First-principles data

We ran DFT-r2SCAN on Ti2Zr2C3 [C2/m] and found that its Zr 4d electron count per atom (filled states) is 2.8, its Ti 3d electron count per atom (filled states) is 2.7, its occupied Ti 3d band centre relative to EF is -2.32 eV, its C 2p electron count per atom (filled states) is 3.4 and its occupied C 2p band centre relative to EF is -3.01 eV.
When Ga2Cu9Ge [P4/mmm] is calculated with DFT-r2SCAN, the Cu 3d electron count per atom (filled states) is 9.7, the occupied Cu 3d band centre relative to EF is -3.44 eV, the Ga 4s electron count per atom (filled states) is 1.3, the occupied Ga 4s band centre relative to EF is -7.25 eV, the Ga 4p electron count per atom (filled states) is 2.8 and the occupied Ga 4p band centre relative to EF is -4.16 eV.
When pyroxmangite (manganese(II) metasilicate) is calculated with r2SCAN+U, the Mn 3d electron count per atom (filled states) is 5.2, the centre of gravity of the occupied Mn 3d states with respect to the top of the valence band is -2.39 eV, the Si 3p electron count per atom (filled states) is 0.9, the centre of gravity of the occupied Si 3p states with respect to the top of the valence band is -5.97 eV, the O 2p electron count per atom (filled states) is 5.2 and the centre of gravity of the occupied O 2p states with respect to the top of the valence band is -4.30 eV.
When Co5La12Sb [Immm] is calculated with DFT-r2SCAN, the La 5d electron count per atom (filled states) is 2.3, the occupied La 5d band centre relative to EF is -1.54 eV, the La 4f electron count per atom (filled states) is 0.2, the occupied La 4f band centre relative to EF is -1.23 eV, the Co 3d electron count per atom (filled states) is 7.9 and the occupied Co 3d band centre relative to EF is -1.48 eV.
We ran DFT-r2SCAN on Ga4MgLa5 [P4/mmm] and found that its La 5d electron count per atom (filled states) is 2.3, its occupied La 5d band centre relative to EF is -1.73 eV, its La 4f electron count per atom (filled states) is 0.2, its occupied La 4f band centre relative to EF is -0.95 eV, its Ga 4s electron count per atom (filled states) is 1.2 and its occupied Ga 4s band centre relative to EF is -5.92 eV.
We ran DFT-r2SCAN on AgInH2P2O8 [P2_1/c] and found that its Ag 4d electron count per atom (filled states) is 9.9, its centre of gravity of the occupied Ag 4d states with respect to the top of the valence band is -1.03 eV, its In 5s electron count per atom (filled states) is 0.5, its centre of gravity of the occupied In 5s states with respect to the top of the valence band is -7.36 eV, its In 5p electron count per atom (filled states) is 0.8 and its centre of gravity of the occupied In 5p states with respect to the top of the valence band is -5.66 eV.
When CuLaBaS3 [Pnma] is calculated with r2SCAN+rVV10, the Ba 5p electron count per atom (filled states) is 6.0, the centre of gravity of the occupied Ba 5p states with respect to the top of the valence band is -12.56 eV, the La 5d electron count per atom (filled states) is 1.9, the La 4f electron count per atom (filled states) is 0.2, the centre of gravity of the occupied La 4f states with respect to the top of the valence band is -1.54 eV and the Cu 3d electron count per atom (filled states) is 9.8.
We ran r2SCAN+rVV10 on CoY6I10 [P-1] and found that its Y 4d electron count per atom (filled states) is 2.0, its centre of gravity of the occupied Y 4d states with respect to the top of the valence band is -2.70 eV, its Co 3d electron count per atom (filled states) is 7.8, its centre of gravity of the occupied Co 3d states with respect to the top of the valence band is -1.77 eV, its I 5p electron count per atom (filled states) is 5.3 and its centre of gravity of the occupied I 5p states with respect to the top of the valence band is -3.99 eV.
We ran DFT-r2SCAN on Fe2Cu10Sb4S13 [I-42m] and found that its Sb 5p electron count per atom (filled states) is 2.6, its S 3p electron count per atom (filled states) is 4.8 and its centre of gravity of the occupied S 3p states with respect to the top of the valence band is -4.13 eV.
We ran DFT-r2SCAN on AuCu2Y6 [Immm] and found that its Y 4d electron count per atom (filled states) is 2.1, its occupied Y 4d band centre relative to EF is -1.39 eV, its Cu 3d electron count per atom (filled states) is 9.7, its occupied Cu 3d band centre relative to EF is -3.43 eV, its Au 5d electron count per atom (filled states) is 9.5 and its occupied Au 5d band centre relative to EF is -4.85 eV.
We ran r2SCAN+rVV10 on Cu5LiI6 [P3m1] and found that its Cu 3d electron count per atom (filled states) is 9.9, its centre of gravity of the occupied Cu 3d states with respect to the top of the valence band is -1.67 eV, its I 5p electron count per atom (filled states) is 5.4 and its centre of gravity of the occupied I 5p states with respect to the top of the valence band is -3.44 eV.
When Sc2MgZr [P4mm] is calculated with DFT-r2SCAN, the Sc 3d electron count per atom (filled states) is 1.9, the occupied Sc 3d band centre relative to EF is -0.86 eV, the Zr 4d electron count per atom (filled states) is 3.4 and the occupied Zr 4d band centre relative to EF is -1.03 eV.